First-principles data

SevenNet-l3i5 (machine-learned potential) gives Ca2MgSTe2 in Immm, orthorhombic (remark: doubtful: the cell and its end members may not have kept one structure) an E_mix (ref. Ca2MgS3 and Ca2MgTe3, both Immm) of 30.76 meV per atom.
LDA predicts that CSY2 in P63/mmc, hexagonal has an atomic volume of 18.2 Å³ per atom.
r²SCAN predicts that MgHg3S2Te2 in R3m (+2% biaxial strain in the (0001) plane) has an atomic volume of 30.9 Å³ per atom.
r²SCAN gives Al4As2BSb3 in R3m, rhombohedral a computed energy band gap of 0.00 eV.
HSE06 predicts that Cd5S3Se2TeZn in Cm, monoclinic has a computed energy band gap of 1.10 eV.
SevenNet-0 (machine-learned potential) gives F5HfK in Immm, orthorhombic a formation energy of -3.56 eV atom⁻¹.
PBEsol predicts that AgGa2Pd2Sc in P-3m1, trigonal (remark: without LO-TO splitting) has a highest phonon wavenumber at q = 0 (without LO–TO splitting) of 239 cm-1.
LDA predicts that NbAuAl in P63/mmc has a formation energy of -0.33 eV atom⁻¹.